Computed values

Calculations on W2PbO6 (Fm-3m) with phonons alone in r²SCAN, at 300 K yield an electron MFP at room temperature from r²SCAN of 14.6 nm.

Calculations on Ti2NbB6 (P6/mmm) with phonons alone in r²SCAN, at 300 K yield an electron MFP at room temperature from r²SCAN of 16.4 nm.

Calculations on Y2FeCo3Si4 (C222) with phonons alone in r²SCAN, at 300 K yield an electron MFP at room temperature from r²SCAN of 12.3 nm.

Calculations on Th3P4-type La3S4 with phonons alone in r²SCAN, at 300 K yield an electron MFP at room temperature from r²SCAN of 0.8 nm.

With phonons alone in r²SCAN, at 300 K, we obtain for Al5Cu3Sc2 (Cmc21) an electron MFP at room temperature from r²SCAN of 7.8 nm.

With phonons alone in r²SCAN, at 300 K, we obtain for ordered Hf0.5Ti0.5B2 (Immm) an electron MFP at room temperature from r²SCAN of 39.3 nm.

Calculations on MoTi3C3 (Cmcm) with phonons alone in r²SCAN, at 300 K yield an electron MFP at room temperature from r²SCAN of 6.2 nm.

Calculations on ZrNbCN (P4/nmm) with phonons alone in r²SCAN, at 300 K yield an electron MFP at room temperature from r²SCAN of 2.6 nm.

Calculations on SnPd3Mg6 (Cmmm) with phonons alone in r²SCAN, at 300 K yield an electron MFP at room temperature from r²SCAN of 15.3 nm.

Calculations on NbTi3N4 (P63/mmc) with phonons alone in r²SCAN, at 300 K yield an electron MFP at room temperature from r²SCAN of 2.4 nm.

With phonons alone in r²SCAN, at 300 K, we obtain for CuLiSb (P4/nmm) an electron MFP at room temperature from r²SCAN of 10.6 nm.

With phonons alone in r²SCAN, at 300 K, we obtain for Sn2Sb (P-3m1) an electron MFP at room temperature from r²SCAN of 6.7 nm.